Computed values

Crystal; Case; Functional; Remark; Result
bixbyite In2O3; Li_In center, C2-symmetry In site, charge +1, N↑ − N↓ = 1; PBEsol (partly with r2SCAN force constants) + T-matrix; "not checked against measurements; the defect's scattering is probably a little low; a charged defect's resonance can depend on the cell's size; leaves out scattering by the defect's spin or reorientation"; ν_res, lowest resonant scattering frequency of phonons, sharp or broad, from phase shifts 2.1 THz
acid hydrolysis of the Si–N bond in the silicon nitride cluster model Si(NH2)3-NH2 by H3O⁺ in aqueous solution; plus 4 explicit H2O, etchant conc. 1 M, proceeding associatively; ωB97M-V/C-PCM//B3LYP-D4; "this method missed its lab check; a structure keeps a stray imaginary mode"; G(first intermediate, adduct) − G(separated reactants) at 25 °C -28.4 kJ mol⁻¹
S diffusion along the coincidence interface of Mo(001) with TiN(001); 8:9 surface unit cells, twist angle 45°, in-plane strain in TiN of -0.7% and -0.7%; RPBE; "the same calculation in r2SCAN missed its lab check; an idealized interface"; "energy of substitutional S above the most favourable S configuration there 0.00 eV; relative energy of the substitutional S–vacancy pair on Mo sites, referenced to the most stable S state there 0.09 eV; ΔE of the S interstitial or interstitialcy vs. the most stable S configuration there 0.48 eV"
bond scission in Ta(CH3)3Cl2* to give Ta(CH3)2Cl2* and CH3* on Si-terminated TaSi2(10-12) with a pre-existing Ta adlayer of 17.7 atoms per nm²; surface cell area 1.53 nm²; harmonic transition-state theory on optB88-vdW//rev-vdW-DF2; "the same calculation in rev-vdW-DF2 missed its lab check on clean surfaces' barriers; the surface itself rearranges; it may split as it lands; the layer has a lower arrangement that the search missed; the saddle is mainly another motion than the bond's breaking; may be too fast, as any rise to the separated fragments isn't counted"; "log10 of the forward rate constant in s⁻¹ at 200 °C 8.9; log10 of the forward rate constant in s⁻¹ at 300 °C 9.7; log10 of the forward rate constant in s⁻¹ at 400 °C 10.3"
amorphous In-Ga oxide (In:Ga = 2:1); "O atom (bonded to 4 In; 2.80 Å from the defect) at an O vacancy (charge +2; the missing O was bonded to 3 In and 1 Ga; nearest metals In at 2.3 Å, Ga at 2.4 Å, In at 2.5 Å, In at 3.2 Å and Ga at 3.5 Å)"; HSE06 on r2SCAN geometries; "such values missed their lab check; a learned potential made the glass"; C_Q(¹⁷O) -3.78 MHz
GaP; Re_Ga center, most stable configuration of each charge state; r2SCAN; not checked against measurements; "transition level ε(+1/0) measured from the VBM 0.18 eV; pressure coefficient of the (+1/0) transition level relative to the valence band maximum -16 meV/GPa; pressure coefficient of the energy separation from the (+1/0) level up to the CBM -4 meV/GPa"
gaseous Fe(CO)2(NO)2; name: dicarbonyldinitrosyliron; binary-encounter-Bethe (BEB) theory on G0W0 levels//ωB97X-D3(BJ); "not checked against measurements; spin-contaminated"; "total ionization cross section at an incident electron energy of 10 eV 0.326 Å²; total ionization cross section at an incident electron energy of 12 eV 0.970 Å²; total ionization cross section at an incident electron energy of 15 eV 1.87 Å²; total ionization cross section at an incident electron energy of 20 eV 4.28 Å²; total ionization cross section at an incident electron energy of 30 eV 9.03 Å²; total ionization cross section at an incident electron energy of 50 eV 13.8 Å²"
the reaction HCOOH* → HCO* + OH* on Ir(111) precovered with 3.9 CO per nm²; 1.03 nm² cell; harmonic transition-state theory on r2SCAN+rVV10//rev-vdW-DF2; "the same calculation in rev-vdW-DF2 missed its lab check on clean surfaces' barriers; any barrier to entering the layer is left out"; log₁₀ of the reaction probability per gas-surface collision at 300 °C, without blocking by the layer -0.4
h-BN; (Be_B–V_N) defect complex, at the measured lattice, charge +1, spin 1/2, about Cs symmetry, nucleus: N with 3 B at 1.38 to 1.48 Å, 1.38 Å from the atom with the most spin, mean of 2 alike, the lower in isotropic coupling's size of 2 such; r2SCAN on HSE06 geometries; this charge is never the stable one; "¹⁴N nuclear quadrupole coupling constant 0.70 MHz; integrated spin magnetization in the atom's Voronoi volume 0.016 electrons"
amorphous In-Zn oxide (In:Zn = 1:2); "O atom (bonded to 1 In and 3 Zn; 3.80 Å from the defect) at interstitial H (charge -1; as a hydroxyl; nearest metals Zn at 2.4 Å, In at 2.5 Å, Zn at 2.6 Å, In at 2.7 Å and Zn at 2.7 Å)"; LAK on r2SCAN geometries; "such values missed their lab check; a learned potential made the glass; it may ionize in a larger cell; metals trap two of the electrons, and in HSE06 such forms are almost never as stable as charge +1"; C_Q(¹⁷O) -1.29 MHz
pristine α-Al2O3(0001); ordered monolayer of the thiol C7H8S (R-SH → RS* + H*, R = benzyl, H* on a surface anion), grafting density 2.56 molecules/nm², 1 per simulation cell; BEEF-vdW on rev-vdW-DF2 geometries; "this kind of calculation missed its lab check; such changes were mostly too negative"; vacuum level shift ΔE_vac on coating, excluding band bending -0.90 eV
hafnon (HfSiO4); (P_Si–P_Si) defect complex, most stable configuration of each charge state; HSE06; "the pair may not be bound; not checked against measurements"; "change in charged-state formation energy at EF = VBM, q = +2, hydrostatic ΔV/V = -1.5% -58 meV; change in charged-state formation energy at EF = VBM, q = +2, hydrostatic ΔV/V = +1.5% 55 meV; change in defect formation energy at -2% biaxial strain in the (001) plane for charge state +2, with the Fermi level at the VBM 1 meV; change in defect formation energy at +2% biaxial strain in the (001) plane for charge state +2, with the Fermi level at the VBM -54 meV; formation enthalpy change of the defect in charge state +2 with uniaxial loading along [100] to -1% strain, preferred orientation, Fermi energy at the valence-band edge 5 meV; formation enthalpy change of the defect in charge state +2 with uniaxial loading along [100] to +1% strain, preferred orientation, Fermi energy at the valence-band edge -12 meV"